When the elementary step Al(CH3)3I* → Al(CH3)2I* + CH3* on θ-CuAl2(001) with Al termination is calculated with rev-vdW-DF2, the transition-state Al–C bond length for the bond being broken is 3.51 Å, the magnitude of the TS imaginary frequency with the slab atoms held fixed is 45 cm-1, the net Bader charge of the adsorbate at the transition state is -0.80 e and the zero-point energy correction to the forward activation energy is -0.01 eV.
We ran rev-vdW-DF2 on the reaction Al(CH3)3Cl* + Rh(CO)2* → Al(CH3)2Cl* + Rh(CH3)(CO)2* on Al/Rh-terminated RhAl(110) and found that its transition-state Al–C bond length for the bond being broken is 3.50 Å, its transition-state C–Rh distance for the bond being formed is 2.14 Å, its magnitude of the TS imaginary frequency with the slab atoms held fixed is 62 cm-1, its net Bader charge of the adsorbate at the transition state is -1.12 e and its zero-point energy correction to the forward activation energy is 0.00 eV.
We ran rev-vdW-DF2 on the reaction Al(CH3CH(CH2)CH3)2(CH3)* → Al(CH3CH(CH2)CH3)2* + CH3* on Al-terminated Al3Ta(110) and found that its transition-state Al–C bond length for the bond being broken is 3.63 Å, its magnitude of the TS imaginary frequency with the slab atoms held fixed is 96 cm-1, its net Bader charge of the adsorbate at the transition state is -1.17 e and its zero-point energy correction to the forward activation energy is -0.04 eV.
We ran rev-vdW-DF2 on Al(CH2CHCH2)I* → AlI* + CH2CHCH2* on Al/Ni-terminated NiAl(110) (remark: the saddle has no imaginary mode on a rigid slab) and found that its transition-state Al–C bond length for the bond being broken is 3.29 Å, its net Bader charge of the adsorbate at the transition state is -0.13 e and its zero-point energy correction to the forward activation energy is -0.03 eV.
When the reaction Al(EtCp)I2* → AlI2* + (EtCp)* on Al/Co-terminated CoAl(110) is calculated with rev-vdW-DF2 (remark: the program warned about an electronic state; the barrier may be far too high, as the path may not begin at the reactant's lowest pose), the transition-state Al–C bond length for the bond being broken is 3.25 Å, the magnitude of the TS imaginary frequency with the slab atoms held fixed is 38 cm-1, the net Bader charge of the adsorbate at the transition state is -1.17 e and the zero-point energy correction to the forward activation energy is -0.02 eV.